TiAgZn6 [P4/mmm], Au-for-Zn substitution (Au_Zn) (next to 2 Ag, 2 Ti and 8 Zn), 1/24 substitution / r2SCAN meta-GGA / substitution energy -0.48 eV
Ta3WO6 [R3], Ti substituting for Ta (site 3 of 3), 1 in 12 / r2SCAN+D3(BJ) / substitution energy -2.51 eV
RbI3 [Pnma], Ca substituting for Rb, 1 in 8 / PET-OMat-S (machine-learned potential) (remark: doubtful: it relaxed to a cell whose proportions differ from the given one's by over 8%) / substitution energy -0.83 eV
Sc3ZrO6 [P21/m], As-for-O substitution (As_O) (site 2 of 6), 1/24 substitution / HSE06 hybrid DFT / substitution energy 7.44 eV
BaMgTe2O7 [Ama2], As-for-O substitution (As_O) (site 1 of 5), 1/28 substitution / r2SCAN+D3(BJ) (remark: doubtful: it includes the strain energy of another functional's geometry) / substitution energy 4.72 eV
HgGa2Se3Te [P1], In substituting for Hg, 1 in 5 / DFT (PBEsol) / substitution energy 0.27 eV
gamma′-Pt3Al, Ga-for-Al substitution (Ga_Al), 1/8 substitution / DFT (PBEsol) / substitution energy 0.99 eV
Nb6Mo5Al [C2/m], Ti-for-Nb substitution (Ti_Nb) (next to 2 Al, 6 Mo and 6 Nb), 1/12 substitution / r2SCAN+SOC (remark: doubtful: it includes the strain energy of another functional's geometry) / substitution energy -0.11 eV
Hf3GeO8 [I-42m], Ga-for-Ge substitution (Ga_Ge), 1/4 substitution / r2SCAN+rVV10 / substitution energy 1.97 eV
Zr3ZnIn2 [P4/mmm], Ag substituting for In, 1 in 18 / HSE06 hybrid DFT / substitution energy 0.80 eV
GeSi7 [Pmn21], Sn-for-Ge substitution (Sn_Ge), 1/4 substitution / MS-B86bl (remark: doubtful: the cell isn't fully relaxed) / substitution energy 0.62 eV
Sc6InGa [P4/mmm], Sn-for-Ga substitution (Sn_Ga), 1/4 substitution / MS1 (remark: doubtful: it includes the strain energy of another functional's geometry) / substitution energy -0.53 eV